Computed values

| compound | space group | theory | shear modulus [GPa] | Young's modulus [GPa] |
|---|---|---|---|---|
| monoclinic K₂Ra₂BaO₄ | Cm | r2SCAN | 17 | 44 |
| cubic SrInNb₂O₆ | Fm3̄m | r2SCAN | 97 | 249 |